Calculated properties

With r2SCAN on HSE06 geometries, we obtain for a Hf dopant on an Al site next to a Zr dopant on an Al site in w-aluminium nitride (charge +1, spin 1/2, about C1 symmetry, nucleus: Al with 4 N at 1.87 to 1.91 Å, 3.09 Å from the atom with the most spin) (remark: the isotropic part lacks core polarization) an isotropic ²⁷Al hyperfine coupling a of -5.64 MHz and an axial ²⁷Al hyperfine coupling b (A∥ = a + 2b) of 3.43 MHz.

With r2SCAN on HSE06 geometries, we obtain for Hf on Al's site next to a vacancy of Al in α-Al2O3 [R-3c] (charge -3, spin 1/2, about C1 symmetry, nucleus: Al with 6 O at 1.81 to 2.00 Å, 3.42 Å from the atom with the most spin) (remark: the isotropic part lacks core polarization) an isotropic ²⁷Al hyperfine coupling a of 19.9 MHz and an axial ²⁷Al hyperfine coupling b (A∥ = a + 2b) of 0.86 MHz.